V2Co9Zn in P4/mmm by r²SCAN => magnetisation 0.77 T, spin polarisation at Fermi level -86 %